Simulation summary

Crystal; Space group; System; Theory; Remark; Result; measured
SnGe3S5Se3; Cm; -; GGA-PBEsol; -; energy of mixing from Sn4S5Se3 and Ge4S5Se3 in the Cm structure 9.045 meV/atom; -
NbSe2 (niobium diselenide); P63/mmc; 2D sheet, 1L; LDA; -; cleavage energy 0.4 J/m2; -
ThSi2-type barium digermanide; -; -; PW91; doubtful: it includes the strain energy of another functional's geometry; energy of formation -0.5 eV/atom; -
α-Ti; P63/mmc; (0001) surface, 9.2 Å film; WC; -; density of states within about 0.2 eV of the Fermi level 1.670 states/eV per atom; -
Zn2SeTe (11-20) surface; P3m1; 8.3 Å thick layer; PBEsol+U; -; ionization energy 5.7 eV; -
rutile tin dioxide (110) surface; -; 6.7 Å thick layer; SCAN; -; ionization energy 8.1 eV; SnO2 (P42/mnm): ionisation energy 7.9 eV
NbW (010) surface; Cmme; 9.2 Å thick layer; MACE-MPA-0 (machine-learned potential); -; surface energy 2.7 J/m2; -
Ca2ZrTiO6; C2/m; -; SevenNet-l3i5 (machine-learned potential); -; volume 13 Å³/atom; -
MgZnTe2; Pmc21; -; PET-OMat-S (machine-learned potential); -; volume 32 Å³/atom; -
Pd4TeSe3S4; P1; -; LDA; doubtful: it includes the strain energy of another functional's geometry; energy of mixing from PdSeS and PdTeS in the Pca21 structure 9.534 meV/atom; -
SiGe; Cm; (010) surface, 7.9 Å film, hydrogen-capped; LDA; -; ionization energy 4.4 eV; -
LiTi3S6; P-3m1; vanadium at the Ti position (site 1 of 2), 1 in every 12 substituted; SevenNet-l3i5 (machine-learned potential); doubtful: it includes the strain energy of another functional's geometry; substitution energy 1.4 eV; -
SnGeSTe; R3m; P at the Te position, 1 in every 7 substituted; r²SCAN; -; "calculated widest gap near the Fermi level 0.305 eV; calculated gap between filled and empty levels 0.000 eV"; -
GeSe2; P-3m1; Al substituting for Ge, 1 in 9; SevenNet-0 (machine-learned potential); doubtful: it includes the strain energy of another functional's geometry; substitution energy -1.3 eV; -
In2Al5Ga3Sb10; Pm; -; GGA-PBEsol; doubtful: the gap is so narrow that the bands may be inverted; hole mass (harmonic mean over directions) 0.090 m_e; -
GaAl3As4; Pm; Si substituting for Ga, 1 in 4; PET-MAD-S 1.6 (machine-learned potential); -; substitution energy 0.8 eV; -